Simulation summary

Task: estimate the r2SCAN+rVV10 result for Rb2AgVSe4 in Fddd (at 300 K).
Answer: median velocity of phonons carrying heat along the best-conducting direction 1.1 km s⁻¹ and median τ_ph (heat carriers, highest-κ direction) 3.3 ps

Q: What does r2SCAN+U give for InAlVF6 in P312 (at 300 K)?
A: The median group velocity v_g of the heat carriers in the most thermally resistive direction is 1.3 km s⁻¹ and the median lifetime of heat-carrying phonons along the direction of lowest thermal conductivity is 3.2 ps.

Task: estimate the r2SCAN result for orthorhombic Sc2Se2S in #71 (T = 600 K).
Answer: median group velocity v_g of the heat carriers in the most thermally resistive direction 2.0 km s⁻¹ and median lifetime of heat-carrying phonons along the direction of lowest thermal conductivity 14 ps

Task: estimate the r2SCAN result for monoclinic V3CsO8 in #11 (T = 300 K).
Answer: median velocity of phonons carrying heat along the best-conducting direction 1.5 km s⁻¹ and median τ_ph (heat carriers, highest-κ direction) 5.5 ps

Task: estimate the r2SCAN result for triclinic CuSbO3F in #2 (T = 300 K).
Answer: median group velocity v_g of the heat carriers in the most thermally resistive direction 1.6 km s⁻¹ and median lifetime of heat-carrying phonons along the direction of lowest thermal conductivity 12 ps

Q: What does r2SCAN give for beta-BaP2O6 (T = 600 K)?
A: The median velocity of phonons carrying heat along the best-conducting direction is 1.8 km s⁻¹ and the median τ_ph (heat carriers, highest-κ direction) is 0.67 ps.

Task: estimate the r2SCAN+rVV10 result for rhombohedral MoTeSe in #160 (T = 600 K).
Answer: median velocity of phonons carrying heat along the best-conducting direction 2.1 km s⁻¹ and median τ_ph (heat carriers, highest-κ direction) 14 ps

Task: estimate the r2SCAN+rVV10 result for mitrofanovite Pt3Te4 in R-3m (at 300 K).
Answer: median group velocity v_g of the heat carriers in the most thermally resistive direction 0.86 km s⁻¹ and median lifetime of heat-carrying phonons along the direction of lowest thermal conductivity 73 ps